Computed values

PET-OMat-S (machine-learned potential) predicts that SnPbSeTe (space group Pmm2) has a formation enthalpy of -0.40 eV atom⁻¹.

PET-MAD-S 1.6 (machine-learned potential) gives WSnSe4 (space group P3m1) (remark: doubtful: it includes the strain energy of another functional's geometry) a formation enthalpy of -0.29 eV atom⁻¹.

r2SCAN meta-GGA gives Ag2PbSiO4 (space group Pmmm) (remark: doubtful: it includes the strain energy of another functional's geometry) a formation enthalpy of -0.90 eV atom⁻¹.

r2SCAN meta-GGA predicts that Mg2ZrSnO6 (space group P4/mmm) (remark: doubtful: it includes the strain energy of another functional's geometry) has a formation enthalpy of -2.24 eV atom⁻¹.

DFT (PBE) predicts that ZrTiN2 (space group P-6m2) has a formation enthalpy of -1.61 eV atom⁻¹.

DFT (PBE) gives NbSiC2 (space group P-4m2) a formation enthalpy of 0.21 eV atom⁻¹.

WC predicts that ordered CdSn0.5Ge0.5O3 (space group R3) (remark: doubtful: it includes the strain energy of another functional's geometry) has a formation enthalpy of -1.48 eV atom⁻¹.

DFT-LDA predicts that In3P2As (space group Imm2) has a formation enthalpy of -0.21 eV atom⁻¹.

MACE-MPA-0 (machine-learned potential) gives TiAs (space group P63/mmc) a formation enthalpy of -0.87 eV atom⁻¹.

optB88-vdW predicts that ordered RbTa0.5Nb0.5O3 (space group P4/mmm) has a formation enthalpy of -2.99 eV atom⁻¹.

PET-MAD-S 1.6 (machine-learned potential) predicts that NbZn2 (space group Fd-3m) has a formation enthalpy of -0.25 eV atom⁻¹.

DFT-LDA gives Cu2ScGaO4 (space group Imm2) (remark: doubtful: it includes the strain energy of another functional's geometry) a formation enthalpy of -2.11 eV atom⁻¹.